| crystal | case | functional | remark | shortest chlorine–tantalum distance, from the molecule to the surface [angstrom] | shortest Mo–S distance between the molecule and an inhibitor (Mo in the molecule, S in the inhibitor) [angstrom] | precursor Mo height above the top non-hydrogen atom of the undisturbed layer [angstrom] | Q_Bader(adsorbate) [e] |
|---|---|---|---|---|---|---|---|
| a-Ta₂O₅ slab with 4.7 surface OH per nm² | MoCl5 adsorbed on a full inhibitor layer of butanethiol (bound by BuSH + OH* → C4H9S* + H2O; 3.1 per nm²), supercell area of 1.27 nm² | r²SCAN+rVV10 | one patch of a glass that a learned potential made; the slab has a lower form | 2.51 | 2.45 | -1.4 | -0.36 |